Calculated properties

Task: estimate the DFT-r2SCAN result for a Zn atom (bonded to 5 O; 3.16 Å from the defect) at an O vacancy (charge 0; the missing O was bonded to 2 In and 1 Ga; nearest metals In at 1.5 Å, Ga at 1.7 Å, In at 2.5 Å, Zn at 3.2 Å and In at 3.5 Å) in reduced-density amorphous InGaZnO<sub>4</sub> (ρ = 5.53 g cm⁻³) (remark: not checked against measurements; a learned potential made the glass; with the core hole its sign may differ).
Answer: initial-state ΔBE(Zn 1s) vs. the Zn mean in the defect-free film -0.43 eV and initial-state Zn 1s core-level binding energy shift relative to the same atom in the defect-free structure 0.03 eV